Crystal & Case & Method & Remark & ¹⁷O quadrupole coupling constant (C_Q) [MHz] \\
\hline
a-InGaZnO$_{4}$ model prepared by cooling at 270 K/ps & O atom (bonded to 3 Ga at 1.83 to 1.95 Å), non-defective cell, melt-quench realization 5 & r2SCAN with semicore states & such values missed their lab check; a learned potential made the glass & 3.62 \\